{"compound": "Li2CdSnBr6", "space_group": "R3", "method": "PBEsol", "volume [Å³ per atom]": 26.7}
{"compound": "Be2TeSe", "space_group": "Cmmm", "method": "LDA", "volume [Å³ per atom]": 19.9}
{"compound": "Be2SSe", "space_group": "P-4m2", "system": "+1.6% uniaxial strain parallel to [110]", "method": "CHGNet 0.3.0 (machine-learned potential)", "volume [Å³ per atom]": 16.0}
{"compound": "CsRbBr2", "space_group": "P4/mmm", "method": "PET-MAD-S 1.6+D3(BJ) (machine-learned potential)", "volume [Å³ per atom]": 36.7}